Computed values

crystal & case & method & remark & infrared intensity (per cell, field normal to the surface) [km/mol] \\
\hline
bare (110)-oriented Mo & band of the antisymmetric Mo-O stretch of OH bonded to three Mo (one mode per cell) at the reacting site after the step H2O → OH* + H* (H2O dissociates at a bond to H), 1.1 nm² per periodic cell & rev-vdW-DF2 & not checked against measurements; the product may have lower forms & 0.1 \\
aminated m-HfO$_2$(001) (bridging NH$_2$: 3.8 nm⁻², bridging OH: 3.8 nm⁻²) & band of the wag of NH2 bonded to two Hf (mixed with the twist of NH2 bonded to two Hf; 3 modes per cell) at the reacting site before the step N-H* + HfCl4 → N-HfCl3* + HCl, 1.1 nm² per periodic cell & DFT-PBEsol & not checked against measurements & 3.4 \\
bare Ir(111) & band of the bend of IrH bonded to 9 Ir (mixed with the rock of GeH3 bonded to Ir; the higher in wavenumber of 2 such; one mode per cell) at the reacting site after the step GeH4 → GeH3* + H*, 1.0 nm² cell & rev-vdW-DF2 & not checked against measurements; the product may have lower forms & 0.4 \\
amorphous SiO2 with 4.1 OH per nm² & band of the bend of OH bonded to Si (mixed with the Si-O stretch of OH bonded to Si; 2 modes per cell) at the reacting site before the step O-H* + O-HfI3* → (O)2HfI2* + HI (earlier: HfI4 binds at O-H and loses I as HI), 1.5 nm² cell & r²SCAN+rVV10 & not checked against measurements; one small patch, and a learned potential made the glass & 29 \\
(0001) surface of β-Si$_3$N$_4$ bearing 6.0 NH$_2$ and 6.0 NH per square nanometer & band of the antisymmetric Si-N stretch of NH2 bonded to two Si (mixed with the bend of NH bonded to two Si; 2 modes per cell) at the reacting site after the step N-MoF5* + N2H4 → N-MoF4(NHNH2)* + HF (earlier: MoF6 binds at N-H and loses F as HF; one surface proton had also moved), 1.5 nm² per periodic cell & r²SCAN+rVV10 & not checked against measurements; the product may have lower forms; less sure, as it couples to atoms that were held & 4.1 \\
Si(100)-(2×1), with one NH2 and one H on each dimer, and every NH2 on the same side of the row & band of the twist of NH2 bonded to Hf and Si (one mode per cell) at the reacting site after the step N-H* + Hf(NEtMe)4 → N-Hf(NEtMe)3* + HNEtMe, 1.2 nm² cell & rev-vdW-DF2 & not checked against measurements; the product may have lower forms & 1.0 \\
amorphous InGaZnO4 with 6.9 OH per nm² & band of the O-H stretch of OH bonded to Ga and In (one mode per cell) at the reacting site after the step O-H* + O-AlCl2* → (O)2AlCl* + HCl (earlier: AlCl3 monomer binds at O-H and loses Cl as HCl), 1.2 nm² cell & DFT-PBEsol & not checked against measurements; one small patch, and a learned potential made the glass; other bonds also changed, which the equation doesn't show; the product may have lower forms & 4.4 \\
(0001)-oriented hexagonal La$_2$O$_3$ with a hydroxylated surface (OH coverage: 10.0 nm⁻²) & band of the bend of OH bonded to three La (one mode per cell) at the reacting site after the step O-H* + SiMe3(NMe2) → O-SiMe3* + HNMe2, 1.2 nm² per periodic cell & r²SCAN+rVV10 & not checked against measurements; one of several forms of this termination; the product may have lower forms & 3.2 \\
bare (0001)-oriented Ru & band of the skeletal bend at N bonded to two C, Ru and Ti (2 modes per cell) at the reacting site after the step Ti(NMe2)4 → Ti(NMe2)3* + NMe2*, 1.0 nm² per periodic cell & r²SCAN+rVV10 & not checked against measurements; the product may have lower forms & 0.6 \\